Calculated properties

fcc palladium hydride, under biaxial strain of -0.8% in the (001) plane by WC -> D(E) averaged from about 0.2 eV below to about 0.2 eV above E$_{F}$ 0.234 states/eV per atom, average Fermi velocity 7.724 10⁵ m/s, total energy per atom referenced to zero strain 0.480 meV per atom, mean biaxial stress (tension positive) -1.168 GPa
Ti3CN2 [Immm], +2.4% biaxial strain in the (010) plane by WC -> D(E) averaged from about 0.2 eV below to about 0.2 eV above E$_{F}$ 0.374 states/eV per atom
CeTi [R$\bar{3}$m, no. 166], in the unit cell of CeHf by DFT-LDA -> D(E) averaged from about 0.2 eV below to about 0.2 eV above E$_{F}$ 3.053 states/eV per atom, average Fermi velocity 1.953 10⁵ m/s
ordered Hf$_{0.25}$Zr$_{0.75}$N [R$\bar{3}$m, no. 166] by WC -> D(E) averaged from about 0.2 eV below to about 0.2 eV above E$_{F}$ 0.298 states/eV per atom
Ta2NbMoC4 [C2/m] by TPSS -> D(E) averaged from about 0.2 eV below to about 0.2 eV above E$_{F}$ 0.314 states/eV per atom
Ag$_{5}$AuSn$_{2}$ [Amm2, no. 38] by revTPSS -> D(E) averaged from about 0.2 eV below to about 0.2 eV above E$_{F}$ 0.263 states/eV per atom
hcp copper, under biaxial strain of +1% in the (0001) plane by DFT-LDA -> D(E) averaged from about 0.2 eV below to about 0.2 eV above E$_{F}$ 0.313 states/eV per atom, average Fermi velocity 10.15 10⁵ m/s, total energy per atom referenced to zero strain 2.356 meV per atom, mean biaxial stress (tension positive) 3.280 GPa
NbSSe [P$\bar{3}$m1, no. 164] by GFN1-xTB (tight binding) -> D(E) averaged from about 0.2 eV below to about 0.2 eV above E$_{F}$ 1.445 states/eV per atom
χ-WCo$_{3}$ by DFT (PBEsol) -> D(E) averaged from about 0.2 eV below to about 0.2 eV above E$_{F}$ 0.741 states/eV per atom, spin polarization near the Fermi level -9.80 %, maximum local spin moment 0.308 Bohr magnetons
1T-platinum diselenide [P$\bar{3}$m1, no. 164], -2.25% biaxial strain in (0001), no Poisson relaxation by PBE+D3(BJ) -> D(E) averaged from about 0.2 eV below to about 0.2 eV above E$_{F}$ 0.246 states/eV per atom, average Fermi velocity 4.906 10⁵ m/s, total energy per atom referenced to zero strain 16.83 meV per atom, mean biaxial stress (tension positive) -6.253 GPa
Ag$_{4}$CuAl$_{5}$ [P$\bar{6}$m2, no. 187], uniaxial [0001] strain of -0.75% by DFT-LDA -> D(E) averaged from about 0.2 eV below to about 0.2 eV above E$_{F}$ 0.266 states/eV per atom
Sc$_{2}$ZnSi [P4/mmm, no. 123], at a pressure of 6 GPa by AM05 -> D(E) averaged from about 0.2 eV below to about 0.2 eV above E$_{F}$ 0.618 states/eV per atom, average Fermi velocity 2.943 10⁵ m/s
TaSbCl [P3m1], at 8 GPa by rev-vdW-DF2 -> D(E) averaged from about 0.2 eV below to about 0.2 eV above E$_{F}$ 0.431 states/eV per atom, average Fermi velocity 5.525 10⁵ m/s
Ti$_{2}$Ru$_{3}$Al$_{3}$ [P$\bar{4}$m2, no. 115], under biaxial strain of -1.6% in the (100) plane by DFT (PBE) -> D(E) averaged from about 0.2 eV below to about 0.2 eV above E$_{F}$ 0.537 states/eV per atom, total energy per atom referenced to zero strain 3.395 meV per atom, mean biaxial stress (tension positive) -2.339 GPa
half-Heusler CoMnSb by DFT-LDA -> D(E) averaged from about 0.2 eV below to about 0.2 eV above E$_{F}$ 0.503 states/eV per atom, average Fermi velocity 3.878 10⁵ m/s, spin polarization near the Fermi level 99.93 %, maximum local spin moment 2.783 Bohr magnetons
Au$_{3}$CuSn$_{4}$ [P2/m, no. 10] by rSCAN -> D(E) averaged from about 0.2 eV below to about 0.2 eV above E$_{F}$ 0.322 states/eV per atom
ordered V$_{3}$Sn$_{0.5}$Ge$_{0.5}$ [P$\bar{6}$m2, no. 187] by DFT (PBEsol) -> D(E) averaged from about 0.2 eV below to about 0.2 eV above E$_{F}$ 1.241 states/eV per atom
ordered NiSn$_{0.25}$Si$_{0.75}$ [R3, no. 146] by r2SCAN meta-GGA -> D(E) averaged from about 0.2 eV below to about 0.2 eV above E$_{F}$ 0.383 states/eV per atom
PdAuSn$_{8}$ [C222, no. 21] by r2SCAN meta-GGA (remark: doubtful) -> D(E) averaged from about 0.2 eV below to about 0.2 eV above E$_{F}$ 0.400 states/eV per atom
TiMoH [Cm, no. 8], uniaxial [001] strain of -3% by DFT (PBEsol) -> D(E) averaged from about 0.2 eV below to about 0.2 eV above E$_{F}$ 0.713 states/eV per atom, average Fermi velocity 3.580 10⁵ m/s, total energy per atom referenced to zero strain 5.265 meV per atom, longitudinal stress in uniaxial tension (+) or compression (−) -4.734 GPa
TiGaSb [Fdd2] by DFT-LDA -> D(E) averaged from about 0.2 eV below to about 0.2 eV above E$_{F}$ 0.390 states/eV per atom
Ru$_{2}$CuAl [Pmn2$_{1}$, no. 31] by WC -> D(E) averaged from about 0.2 eV below to about 0.2 eV above E$_{F}$ 0.855 states/eV per atom
W$_{3}$Re [P2/m, no. 10], under biaxial strain of +1% in the (001) plane by WC -> D(E) averaged from about 0.2 eV below to about 0.2 eV above E$_{F}$ 0.724 states/eV per atom, average Fermi velocity 6.052 10⁵ m/s
ordered Zr$_{0.5}$Ti$_{0.5}$N [P4/mmm, no. 123] by DFT-LDA -> D(E) averaged from about 0.2 eV below to about 0.2 eV above E$_{F}$ 0.398 states/eV per atom, average Fermi velocity 7.591 10⁵ m/s
Nb$_{3}$Mo$_{3}$Al$_{2}$ [R32, no. 155], under biaxial strain of +2% in the (0001) plane by rSCAN -> D(E) averaged from about 0.2 eV below to about 0.2 eV above E$_{F}$ 0.868 states/eV per atom
CuSb2GaS5 [P3m1] by r2SCAN+D3(BJ) -> D(E) averaged from about 0.2 eV below to about 0.2 eV above E$_{F}$ 0.168 states/eV per atom
NbIr3 [Pm-3m], at 7.5 GPa by optB88-vdW -> D(E) averaged from about 0.2 eV below to about 0.2 eV above E$_{F}$ 0.398 states/eV per atom, average Fermi velocity 6.256 10⁵ m/s, polycrystalline shear modulus in the Voigt-Reuss-Hill approximation 214.3 GPa, Young's modulus (Voigt–Reuss–Hill average) 534.1 GPa, second-order elastic constant C$_{11}$ 562.2 GPa, second-order elastic constant C$_{12}$ 244.7 GPa
TiMoCSn [Pmm2, no. 25] by DFT (PBE) -> D(E) averaged from about 0.2 eV below to about 0.2 eV above E$_{F}$ 1.106 states/eV per atom
ZrWN2 [Pmm2] by DFT (PBE) -> D(E) averaged from about 0.2 eV below to about 0.2 eV above E$_{F}$ 0.080 states/eV per atom
GaBAsSb [R3m, no. 160] by rev-vdW-DF2 -> D(E) averaged from about 0.2 eV below to about 0.2 eV above E$_{F}$ 0.371 states/eV per atom, average Fermi velocity 8.630 10⁵ m/s
MoPt$_{5}$ [Cm, no. 8], under biaxial strain of +2% in the (001) plane by DFT (PBE) -> D(E) averaged from about 0.2 eV below to about 0.2 eV above E$_{F}$ 0.937 states/eV per atom
Ti2Ta2NbCo5 [P4/mmm], +3% biaxial strain in the (110) plane, other dimensions held by r2SCAN meta-GGA -> D(E) averaged from about 0.2 eV below to about 0.2 eV above E$_{F}$ 1.135 states/eV per atom